DFT results

According to PBEsol on r2SCAN+rVV10 geometries, a freestanding HfO2 membrane with (111) faces and 5 cation layers, derived from the centrosymmetric Pbcn polymorph (hkl in the 4.9 × 5.7 × 5.2 Å cell setting, NH-for-O substitution at 2 per 48 Å² on each face) (remark: not checked against measurements) has a bulk energy difference ΔE, parent phase minus monoclinic (P21/c) phase of 133.1 meV per cation.